Simulation summary

polar o-ZrO$_2$ co-doped with cation-site Al (6.25%) and anion-site H (3.12%) (fully relaxed, single Zr$_{30}$Al$_2$O$_{62}$H$_2$ SQS) was studied in r2SCAN+rVV10, where its mean Born effective charge of Al equals 3.47 e, its mean Born effective charge of Zr equals 5.31 e, its mean Born effective charge of O equals -2.65 e and its mean Born effective charge of H equals -0.89 e.
P42/nmc-phase HfO$_2$ whose cation sites are 3.12% Al and whose anion sites are 1.56% H (fully relaxed, single Hf$_{31}$AlO$_{63}$H SQS) was studied in r2SCAN+rVV10 (remark: the tetragonal cell is distorted, and is tetragonal only on average), where its mean Born effective charge of Al equals 3.25 e, its mean Born effective charge of Hf equals 5.18 e, its mean Born effective charge of O equals -2.58 e and its mean Born effective charge of H equals -0.95 e.